DFT results

Compound; Space group; Method; Remark; Formation energy from the elements [eV atom⁻¹]; experimental value
Bi2InSbS2Te4; Pm; SevenNet-0+D3(BJ) (machine-learned potential); -; -0.34; -
LuCuNI; P3m1; DFT (PBEsol); -; -0.85; -
tetragonal ordered Ta2.5Nb0.5Sb; P-4m2; r2SCAN meta-GGA; -; -0.19; -
In2AlAs2Sb; P3m1; MACE-MPA-0 (machine-learned potential); -; -0.23; -
trigonal ordered Hf0.75Zr0.25S2; P-3m1; revPBE; doubtful: it includes the strain energy of another functional's geometry; -1.48; -
Hf4TiSnSiGeO16; Pmmm; DFT (PBE); -; -2.73; -
SnSiGe2; R3m; DFT (PBEsol); -; 0.08; -
HgTiN2; P3m1; SevenNet-0 (machine-learned potential); -; -0.32; -
hexagonal ZrSiC2; P63mc; SevenNet-l3i5 (machine-learned potential); -; 0.08; -
rhombohedral NbSiC2; R3m; DFT (PBE); -; 0.10; -
rosiaite-type lead metaantimonate; -; DFT-LDA; -; -1.43; -
orthorhombic PdSeS; Pca21; DFT (PBE); doubtful: it includes the strain energy of another functional's geometry; -0.22; -
triclinic ordered In0.5Ga0.5Al2ScO6; P-1; RPBE; doubtful: it includes the strain energy of another functional's geometry; -2.44; -
hexagonal MoN (molybdenum mononitride); P63/mmc; PET-MAD-S 1.6 (machine-learned potential); -; -0.51; MoN (phase not stated): formation enthalpy -17 kcal/mol
monoclinic MgSnO2; P21/m; DFT (PBEsol); -; -1.89; -
Ga3AlP4; I-42m; SevenNet-l3i5 (machine-learned potential); -; -0.48; -
orthorhombic Ni2CuAl3; Cmmm; MACE-MPA-0 (machine-learned potential); -; -0.51; -
Re3Te2Se2Br; P-1; DFT (PBE); doubtful: it includes the strain energy of another functional's geometry; -0.30; -
CaPbMg4S6O24; P-3; r2SCAN meta-GGA; -; -2.13; -
orthorhombic Si3Ge2Sn; Imm2; DFT (PBE); doubtful: it includes the strain energy of another functional's geometry; 0.10; -
rhombohedral CaHfO2F2; R3m; SevenNet-l3i5 (machine-learned potential); -; -3.55; -
orthorhombic ordered Na0.5Li0.5MnS2; Pmm2; DFT (PBE); not the ground state; -0.82; -
orthorhombic CuSeO4 (copper selenate); Cmcm; MACE-MPA-0 (machine-learned potential); -; -0.70; CuSeO4 (phase not stated): formation enthalpy -480.33 kJ/mol, or -0.82971 eV/atom (single crystal, 298 K, solution calorimetry)
TiW3; C2/m; r2SCAN meta-GGA; -; -0.05; -